{"compound": "amorphous Al2O3 with 7.2 OH per nm²", "system": "reaction O-H* + MoO2(acac)2 → O-MoO2(acac)* + Hacac (MoO2(acac)2 = bis(acetylacetonato)dioxomolybdenum) at a full inhibitor layer of bis(dimethylamino)dimethylsilane (bound by SiMe2(NMe2)2 + H* → SiC4H12N* + C2H7N; 1.8 per nm²), less one molecule per cell,, 1.11 nm² cell", "method": "HSE06-D3(BJ)//r²SCAN+rVV10", "remark": "not checked against measurements; one patch of a glass that a learned potential made; the slab has a lower form", "ΔE_rxn (separated reactants → adsorbed products) [eV]": -1.79, "reaction energy to the fully separated products, referenced to the separated reactants [eV]": -1.06}
{"compound": "clean TiN (100) facet", "system": "reaction [C3H5O]* + Ru(tmm)(CO)3 → [C3H5O]Ru(tmm)(CO)2* + CO (Ru(tmm)(CO)3 = tricarbonyl(trimethylenemethane)ruthenium) at a full inhibitor layer of acetone (bound by acetone → C3H5O* + ½ H2; 3.4 per nm²), simulation cell cross-section 1.78 nm²", "method": "r²SCAN+rVV10", "remark": "not checked against measurements", "reaction energy to the fully separated products, referenced to the separated reactants [eV]": 1.51}
{"compound": "a-MoO3 surface (4.1 OH nm⁻²) representing the native oxide of molybdenum", "system": "reaction [C4H12NSi]* + Ru(tmm)(CO)3 → [C4H12NSi]Ru(tmm)(CO)2* + CO (Ru(tmm)(CO)3 = tricarbonyl(trimethylenemethane)ruthenium) at a full inhibitor layer of bis(dimethylamino)dimethylsilane (bound by SiMe2(NMe2)2 + H* → SiC4H12N* + C2H7N; 2.0 per nm²), simulation cell cross-section 1.46 nm²", "method": "r²SCAN+rVV10", "remark": "not checked against measurements; one patch of a glass that a learned potential made", "ΔE_rxn (separated reactants → adsorbed products) [eV]": 0.46, "reaction energy to the fully separated products, referenced to the separated reactants [eV]": 0.66}
{"compound": "pristine W(110)", "system": "reaction WF6 → WF5* + F* at a full inhibitor layer of acetic acid (bound by AcOH → C2H3O2* + ½ H2; 7.4 per nm²), simulation cell cross-section 1.48 nm²", "method": "rev-vdW-DF2//r²SCAN+rVV10", "remark": "not checked against measurements; the inhibitors move aside, over an unknown barrier", "ΔE_rxn (separated reactants → adsorbed products) [eV]": 0.34}